Simulation summary

According to HISS, Pd incorporated on the Si sublattice (Pd_Si) in HfSiO4 [I41/amd, #141] (site fraction 1/8) has a calculated max. energy gap near E_F of 3.842 eV and a calculated highest occupied to lowest unoccupied eigenvalue gap of 3.530 eV. Experiment gives undoped HfSiO4 (amorphous) a band gap of 6.0 eV.
At the r2SCAN+SOC level, a (0001)-oriented In3Rh2 surface [P-3m1, #164] (film thickness 16.4 Å) shows a γ_surf of 1.0 J/m2.
At the r2SCAN+D4 level, Cd incorporated on the Zn sublattice (Cd_Zn) (next to 4 S) in Zn2Mg2S3Se [R3m, #160] (site fraction 1/8) shows a substitution energy of 0.3 eV.
According to HSE, Ge incorporated on the vanadium sublattice (Ge_V) in V2Cu3O8 [P-1, #2] (site fraction 1/4) has a lattice parameter a of 5.060 Å, a b lattice parameter of 5.614 Å, a unit-cell edge length c of 6.503 Å, a mean dopant–neighbour distance over the 4 closest atoms of 1.761 Å and a relative change in mean atomic volume of -3.005 %.
According to PET-OMat-S (machine-learned potential), W2V9 [C2/m, #12] has an E_f of 0.0 eV per atom.
At the r2SCAN+SOC level, ordered Cs0.5K0.5C [Pnma, #62] (remark: doubtful: it includes the strain energy of another functional's geometry) shows an E_f of 0.1 eV per atom.
At the HSE level, a neutral vacancy on the S sublattice (V_S) (site 5 of 6) in Zn3Cd4S6Se [R3m, #160] (relative to the pure elements, supercell of 42 atoms) shows a formation energy E_f of 4.1 eV.
At the r²SCAN level, a (110)-oriented AlAuTa2 surface [P4mm, #99] (film thickness 8.0 Å) shows a work function φ of 4.5 eV.
According to GGA-PBEsol, a neutral Rh-on-Co antisite (site 1 of 2) in RhCo2Ni3Al6 [Amm2] (24-atom cell) has a density of states within about 0.4 eV of the Fermi energy of 0.467 states/eV per atom.
According to r²SCAN, a neutral Se self-interstitial (Se_i) in ordered PtS0.2Se1.8 [P3m1, #156] (relative to the pure elements, supercell of 45 atoms) (remark: doubtful: it includes the strain energy of another functional's geometry) has a formation energy E_f of 2.0 eV.
At the LDA level, O substituting for N in Ca2N [R-3m] (1 in 16) shows a substitution energy of -3.5 eV.
According to MACE-MPA-0+D3(BJ) (machine-learned potential), a (010)-oriented Mg2SiO4 surface [Fddd, #70] (film thickness 11.6 Å) has a γ_surf of 1.2 J/m2.